{"compound": "lanthanum silver oxysulfide", "space_group": "P4/nmm", "system": "element: Ag", "method": "r2SCAN, harmonic", "one-dimensional root-mean-square displacement of silver at 298 K from r2SCAN [Å]": 0.164}